Si(111), with one CH3 on each top Si atom, recoil ejection of Si(CH3) from the surface, single trajectory, recoil energy 8.971 eV, whole Si(CH3) group kicked along the outward surface normal, 3 Si–Si bonds to the surface, group's Si atom 2.30 Å below the topmost atom, 1.15 nm² cell, 0 K / r2SCAN molecular dynamics / Δz of Si(CH3) at 8.43 fs: 0.520 Å / Δz of Si(CH3) at 17.26 fs: 1.02 Å / Δz of Si(CH3) at 29.26 fs: 1.55 Å / Δz of Si(CH3) at 44.26 fs: 2.03 Å / Δz of Si(CH3) at 65.26 fs: 2.52 Å / Δz of Si(CH3) at 90.76 fs: 3.00 Å